Formula, Symmetry, Case, Method, Theoretical minimum direct energy gap [eV]
B4N3As, P-6m2, on the lattice of B4N3P, HSEsol, 0.659